Simulation summary

With r2SCAN+rVV10, we obtain for the Cu_i defect in orthorhombic SnCd14Se16 in Pma2 a partial atomic volume of a single added Cu atom of 13.9 Å³ and a change in total magnetic moment of the cell on adding one Cu atom of 0.00 Bohr magnetons.

With r2SCAN, we obtain for the Cu_i defect in orthorhombic InLaN2 in Pnma a partial atomic volume of a single added Cu atom of 25.1 Å³ and a change in total magnetic moment of the cell on adding one Cu atom of 0.00 Bohr magnetons.

With r2SCAN+rVV10, we obtain for the Cu_i defect in monoclinic Cd14GeSe16 in Cm a partial atomic volume of a single added Cu atom of 18.4 Å³ and a change in total magnetic moment of the cell on adding one Cu atom of 0.87 Bohr magnetons.

Calculations on the Cu_i defect in cubic TiCd30Se32 in P-43m with r2SCAN+rVV10 yield a partial atomic volume of a single added Cu atom of 9.2 Å³ and a change in total magnetic moment of the cell on adding one Cu atom of 1 Bohr magnetons.